Calculated properties

With r²SCAN, we obtain for the neutral point defect V(Pt) in Al2 La1 Pt1 Rh1 (P4/nmm, #129) (30 atoms/cell) a density of states within about 0.4 eV of the Fermi energy of 0.540 states/eV per atom.

With HSE, we obtain for the point defect Zr(Sc) (12-fold site) in Al2 Sc3 Zn9 (C2/m, #12) (1-in-6 replacement) a density of states within about 0.4 eV of the Fermi energy of 0.363 states/eV per atom.

Calculations on a neutral Al vacancy (site 1 of 3) in Ba2Al4Si3Ge (P-4m2) (30-atom cell) with r²SCAN yield a density of states within about 0.4 eV of the Fermi energy of 0.264 states/eV per atom.

Calculations on the neutral point defect V(S) (site 6 of 8) in Mo1 S8 Ti1 W2 (P3m1, #156) (48 atoms/cell) with LDA yield a density of states within about 0.4 eV of the Fermi energy of 0.171 states/eV per atom.

With HSE, we obtain for the neutral point defect V(Bi) in Ba5 Bi1 Sn2 (I4/mcm, #140) (32 atoms/cell) a density of states within about 0.4 eV of the Fermi energy of 0.455 states/eV per atom.

Calculations on the point defect Cd(Pd) (next to 7 Au, 3 Cu and 2 Pd) in Au2 Cu1 Pd2 (C2/m, #12) (dopant: Cd, 12.5%) with HSE03 yield a density of states within about 0.4 eV of the Fermi energy of 0.282 states/eV per atom.

With GGA-PBEsol, we obtain for the point defect O(N) (site 4 of 4) in N3 Ti5 V1 (Cmmm, #65) (1-in-12 replacement) a density of states within about 0.4 eV of the Fermi energy of 0.548 states/eV per atom.

With r²SCAN, we obtain for the neutral point defect C(i) in Cu1 Ir2 Zr1 (P4/mmm, #123) (32 atoms/cell) a density of states within about 0.4 eV of the Fermi energy of 0.431 states/eV per atom.

Calculations on the point defect As(V) in body-centered cubic vanadium (1-in-32 replacement) with r²SCAN yield a density of states within about 0.4 eV of the Fermi energy of 1.464 states/eV per atom.

With GGA-PBEsol, we obtain for Rh3Co7 (P-6m2) a density of states within about 0.4 eV of the Fermi energy of 1.173 states/eV per atom, a spin polarization near the Fermi level of -15.53 % and a maximum atom-resolved spin moment of 1.798 μ_B.

Calculations on the neutral point defect V(Al) (next to 6 Al, 2 Pt and 6 Rh) in Al6 Pt1 Rh5 (Cmmm, #65) (36 atoms/cell) with GGA-PBEsol yield a density of states within about 0.4 eV of the Fermi energy of 0.282 states/eV per atom.

With r2SCAN+rVV10+SOC, we obtain for the point defect Cd(Al) (8-fold site) in Al3 Hf1 Ni4 (R-3m, #166) (1-in-12 replacement) a density of states within about 0.4 eV of the Fermi energy of 0.483 states/eV per atom.